{"formula": "the reaction MoOCl2* → MoCl2* + O* on Mo/N-terminated β-Mo2N(001)", "xc": "optB88-vdW//rev-vdW-DF2", "remark": "this method puts whole depositions too far uphill", "reaction energy with each species adsorbed separately [eV]": 0.38}
{"formula": "2H-MoTe2", "case": "As substitutional on Mo", "xc": "G0W0@r²SCAN + r²SCAN+rVV10 relaxation energies", "remark": "a charge may not be stable; not converged with the cell's size; not checked against measurements", "ε(−1/−2) − Ev [eV]": 1.05}